Compound & Symmetry & System & Method & Mean width of the phonons, as a share of their frequency, at 300 K by the Boltzmann equation in PBEsol [%] & Share of the lattice thermal conductivity that is tunnelling between modes at 300 K by the Boltzmann equation in PBEsol [%] \\
\hline
LiFe2Rh3O8 (lithium iron rhodium oxide) & P4332 & temperature: 300, grain: 50 & Boltzmann equation in PBEsol & 1.57 & 2.22 \\
TlGeTaO5 & Pna21 & temperature: 300 & Boltzmann equation in PBEsol & 4.49 & 65.23 \\